Calculated properties

[HSE06 hybrid DFT] an In vacancy near the interface of Al2O3 on cation-terminated In0.5Ga0.5As(001), 3.3 Å into the In0.5Ga0.5As from interface 2, the lower cation-terminated (001) face of In0.5Ga0.5As against Al2O3, at a site bonded to 4 As (remark: one site in one model; one charge is only metastable; the defect moves or rebonds away from this site; includes a wider rearrangement of the stack; this method missed its lab check): (+1/0) charge transition level above the VBM of In0.5Ga0.5As = 0.54 eV, trap depth below the In0.5Ga0.5As conduction band edge, +1/0 transition = -0.02 eV, trap energy E_T − E_V for the +1/0 transition, with respect to the a-Al2O3 valence band = 2.45 eV, (+1/0) charge transition level below the CBM of amorphous Al2O3 = 2.99 eV